G0W0 from r2SCAN gives Ru a lifetime of electrons at 2 eV by G0W0 of 5.8 fs, an inelastic mean free path of electrons at 2 eV by G0W0 of 2.5 nm, an inelastic mean free path of electrons at 5 eV by G0W0 of 2.1 nm, a lifetime of holes at 2 eV by G0W0 of 7.7 fs and an inelastic mean free path of holes at 2 eV by G0W0 of 3.3 nm.
r2SCAN predicts that Ni7PtSi8(20-1) (space group P-1) (no spin) has a work function of 4.97 eV.